Computed values

## a-InGaZnO4 model prepared by cooling at 3 K/ps, Ga atom (bonded to 4 O at 1.82 to 1.90 Å), defect-free quenched configuration #3
HSE06 on r2SCAN geometries results
remark: such values missed their lab check; a learned potential made the glass
⁷¹Ga quadrupole coupling C_Q (eQV_zz/h): 19.7 MHz